{"compound": "N loss from Ta(CH₃)NCl₂* to give Ta(CH₃)Cl₂* and N* on N-terminated ε-TaN(101̄1)", "method": "rev-vdW-DF2", "remark": "the saddle has no imaginary mode on a rigid slab", "Ta-N separation at the saddle point for the dissociating bond [Å]": 3.41, "Bader charge on the adsorbate in the transition state (net) [e]": -1.20, "zero-point energy correction to the forward activation energy [eV]": -0.01}